Calculations on CHF3 adsorbed on Ru(0001), with a full layer of H in fcc hollows (coverage 0.99 per nm², intact) with r2SCAN+rVV10 yield a shortest nonbonded distance from adsorbate H to surface Ru of 3.27 Å, a largest change in C-F bond length on adsorption of 0.003 Å and a largest change in C-H bond length on adsorption of 0.002 Å.